- MoCu5 [R-3c], neutral Cu vacancy (next to 10 Cu and 2 Mo), 36-atom cell: r²SCAN mean radial displacement of the defect's first coordination shell (positive outward) -0.030 angstrom, largest host-atom relaxation distance 0.138 angstrom
- ordered In0.625Al0.375P [Cm], V_In^× defect (site 3 of 5), cell size N_atoms = 32: r²SCAN mean radial displacement of the defect's first coordination shell (positive outward) -0.013 angstrom, largest host-atom relaxation distance 0.177 angstrom